First-principles data

r2SCAN+rVV10 gives a surface Hf atom (bonded to 3 O, 4 F and H; 2.2 Å below the adsorbate-free surface's top heavy atom) beside intact adsorbed Si2H6 on fluorinated (-111) facet of m-HfO2 (θ_F = 18.3 nm⁻²) (adsorbate coverage of 0.76 per nm²) (remark: the surface is metastable, as it has a lower form) a shortest Hf–O bond of 1.96 Å, a longest Hf–O bond length of 2.25 Å, a shortest Hf–F bond of 2.03 Å, a longest Hf–F bond length of 2.37 Å and a bond distance R(Hf–H) of 2.27 Å.